DFT results

DFT-HSE06 run on monoclinic HfO2 (P21/c), Ti on Hf's site next to interstitial O, charge +1, spin 1/2, about C1 symmetry, nucleus: O with 3 Hf at 2.04 to 2.13 Å and 1 O at 2.33 Å, 2.33 Å from the atom with the most spin finished: principal component of A(¹⁷O) with the smallest absolute value = -6.17 MHz, intermediate-magnitude principal value of the ¹⁷O hyperfine tensor = -6.56 MHz, oxygen-17 hyperfine interaction tensor eigenvalue farthest from zero = -50.1 MHz, core-polarisation term of the isotropic ¹⁷O HFCC = 12.2 MHz